First-principles data

compound	symmetry	theory	result
trigonal WMoTeSeS₂	P3m1, #156	r2SCAN+rVV10	enthalpy of formation -0.63 eV/atom
rhombohedral TbCo₁₂B₆	R-3m, #166	r2SCAN	orbital-resolved DOS at EF for Tb 5d (eV⁻¹ per Tb atom) 0.27; orbital-resolved DOS at EF for Co 3d (eV⁻¹ per Co atom) 0.74; orbital-resolved DOS at EF for B 2p (eV⁻¹ per B atom) 0.16
rhombohedral YSc₂MgIn₄	R-3m, #166	r2SCAN	plasma frequency 3.89 eV; root-mean-square Fermi velocity 4.88 ×10⁵ m/s; ρλ 16.9 ×10⁻¹⁶ Ω m²; minimum plasma frequency 3.78 eV; plasma frequency along the direction where it is highest 4.08 eV; product of bulk resistivity and mean free path (ρ0λ) along the optimal axis 15.2 ×10⁻¹⁶ Ω m²
monoclinic cobalt diarsenide	P2₁/c, #14	r2SCAN	elastic modulus c44 99.2 GPa; elastic modulus c55 83.2 GPa; elastic modulus c66 125 GPa; elastic modulus c15 16.4 GPa; elastic modulus c25 -8.1 GPa; elastic modulus c35 -46.5 GPa
cubic Ni₂₀Ga₃B₆	Fm-3m, #225	r2SCAN	volume-normalized absorption cross section of a small nanosphere in water (400–700 nm) 18 μm²/μm³; volume-normalized absorption cross section of a small nanosphere in water (700–1350 nm) 4.8 μm²/μm³
tetragonal Ti₃Co₄In	P4/mmm, #123	r2SCAN	enthalpy of formation -0.34 eV/atom
orthorhombic Ni₄Rh₃B₄	Immm, #71	r2SCAN	elastic modulus c44 40.7 GPa; elastic modulus c55 34.0 GPa; elastic modulus c66 130 GPa
La2YPt2AgIn3	Amm2	r2SCAN	average Bader volume of La 21.9 Å^3; average Bader volume of Y 16.3 Å^3; average Bader volume of Pt 29.1 Å^3; average Bader volume of Ag 22.9 Å^3; average Bader volume of In 24.2 Å^3
orthorhombic Gd₃FeO₆	Cmc2₁, #36	r2SCAN+U	principal EFG component Vzz at the Fe site -5.17 ×10²¹ V/m²; η of the EFG at Fe 0.25
PuPoO4	I41/amd	HSE06	calculated electronic band gap 2.75 eV
monoclinic Zr₄CoCuP₂	Pm, #6	r2SCAN	magnitude of CQ(Cu) 16.7 MHz; highest ν_NQR(Cu) 8.82 MHz
orthorhombic CoRh₆Pt₅	Immm, #71	r2SCAN	principal EFG component Vzz at the Co site 4.33 ×10²¹ V/m²; η of the EFG at Co 0.14; magnitude of CQ(Co) 43.9 MHz; highest ν_NQR(Co) 9.40 MHz
tetragonal ScFe₃Rh₄	P4/mmm, #123	r2SCAN	real part of the dielectric constant at a wavelength of 633 nm 7.7; imaginary part of the dielectric constant at a wavelength of 633 nm 35
orthorhombic Cs₄AuI₃	Cmmm, #65	r2SCAN+rVV10	mean Bader charge on cesium atoms 0.81 e; mean Bader charge on gold atoms -0.80 e; mean Bader charge on iodine atoms -0.81 e
orthorhombic PtAu₃Ga₂	Cmc2₁, #36	r2SCAN	number of electrons in occupied 5d states per Pt atom 9.1; centroid of the occupied Pt 5d PDOS (EF = 0) -3.29 eV; number of electrons in occupied 5d states per Au atom 9.6; centroid of the occupied Au 5d PDOS (EF = 0) -4.78 eV; number of electrons in occupied 4s states per Ga atom 1.3; centroid of the occupied Ga 4s PDOS (EF = 0) -6.95 eV
rhombohedral ordered YTe₀.₇₅Se₀.₂₅	R-3m, #166	r2SCAN+rVV10	spectral extent of optical hyperbolicity 0.14 eV; average imaginary part of the interband relative permittivity (800–2500 nm) 20
tetragonal ordered Ba₀.₅Sr₀.₅Au	P4/mmm, #123	r2SCAN	calculated electronic band gap 0.00 eV
rhombohedral Y₃Pt₂	R-3, #148	r2SCAN	shortest Y–Pt distance 2.87 Å
triclinic C₁₆H₁₄CdO₇	P-1, #2	r2SCAN+rVV10	electron effective mass me* at 17° to [1−10] 3.4 m₀; me* at 18° from a 11 m₀
hexagonal LaNi₃Si₂	P6₃/mmc, #194	r2SCAN	orbital-resolved DOS at EF for La 5d (eV⁻¹ per La atom) 0.87; orbital-resolved DOS at EF for La 4f (eV⁻¹ per La atom) 0.079; orbital-resolved DOS at EF for Ni 3d (eV⁻¹ per Ni atom) 0.55; orbital-resolved DOS at EF for Si 3p (eV⁻¹ per Si atom) 0.33
trigonal CsTc(SO₄)₂	P-3, #147	r2SCAN	mean Bader charge on cesium atoms 0.93 e; mean Bader charge on technetium atoms 1.91 e; mean Bader charge on sulfur atoms 4.07 e; mean Bader charge on oxygen atoms -1.37 e
In2GaPuBr6	R3	r2SCAN+rVV10	local magnetic moment on Pu 4.80 μ_B
orthorhombic ordered LaTe₀.₂S₀.₈	Immm, #71	r2SCAN+rVV10	450 nm reflectance 19 %; 550 nm reflectance 18 %; 633 nm reflectance 51 %; 650 nm reflectance 57 %
orthorhombic CaZr₂S₄	Cmcm, #63	r2SCAN	plasma frequency 2.32 eV; root-mean-square Fermi velocity 3.51 ×10⁵ m/s; ρλ 34.7 ×10⁻¹⁶ Ω m²; minimum plasma frequency 1.46 eV; plasma frequency along the direction where it is highest 3.24 eV; product of bulk resistivity and mean free path (ρ0λ) along the optimal axis 20.4 ×10⁻¹⁶ Ω m²